First-principles data

LaF₃(0001), reaction La(OCH3)* + F* + CH3OH(g) → La(OCH3)2* + HF(g) at a top La atom (originally bonded to 9 F), 1.33 nm² surface cell by RPBE//r2SCAN+rVV10 (remark: not checked against measurements) => reaction energy of the ligand's uptake 0.76 eV